When a nearest-neighbor Sc_Al–Sc_Al pair in wurtzite AlN (charge 0, atom: Sc with 5 N at 2.04 to 2.88 Å, part of the defect) is calculated with HSE06 ΔSCF on r2SCAN geometries (remark: such values missed their lab check, which had only other elements), the Sc 2p XPS chemical shift vs. Sc on the Al site (q = 0) is -0.07 eV.
We ran HSE06 ΔSCF on r2SCAN geometries on a nearest-neighbor V_O–H_i pair in cubic Sc2O3 (charge -1, atom: Sc with 1 H at 2.01 Å and 5 O at 2.08 to 2.23 Å, 2.0 Å from the defect) (remark: such values missed their lab check, which had only other elements) and found that its Sc 2p binding energy shift with respect to the corresponding site in the pristine bulk is -2.19 eV and its Sc 2p core-level shift with respect to the site-averaged pristine bulk value is -2.22 eV.